amorphous indium gallium zinc oxide with an atomic ratio of In:Ga:Zn = 2:1:1, O atom (neighbours In at 2.08 Å (which has 5 O), In at 2.13 Å (6 O), In at 2.16 Å (5 O); 2.86 Å from the defect) at an O vacancy (charge 0; the missing O was bonded to 2 In and 2 Zn; nearest metals Zn at 1.6 Å, Zn at 1.9 Å, In at 2.1 Å, In at 2.5 Å and Ga at 3.4 Å)
functional: HSE06 ΔSCF on r2SCAN geometries
remark: not checked against measurements; a learned potential made the glass
oxygen 1s core-level binding energy minus its mean value in the film without defects: -0.19 eV

gas-phase protolysis Rh(Me-amd)(CO)2 + HCl → RhCl(CO)2 + HMe-amd, HMe-amd: N,N'-dimethylacetamidine, Me-amd: N,N'-dimethylacetamidinate
functional: transition-state theory with Eckart tunneling on ωB97M-V//ωB97X-D3(BJ)
remark: this method missed its lab check on rates; overstated, as the saddle lies below the reactants; the pair may be trapped as a complex
log10 of the per-collision reaction probability at 100 °C in the high-pressure limit: -3.8
log10 of the per-collision reaction probability at 200 °C in the high-pressure limit: -2.9
log10 of the per-collision reaction probability at 300 °C in the high-pressure limit: -3.2
log10 of the per-collision reaction probability at 400 °C in the high-pressure limit: -3.4